Calculations on Ga2PN (P-4m2) (8 GPa) with MACE-MPA-0 (machine-learned potential) yield a mean atomic volume of 14.7 A^3/atom.

With PET-OMat-S (machine-learned potential), we obtain for spinel tin nitride (Fd-3m) a mean atomic volume of 13.6 A^3/atom.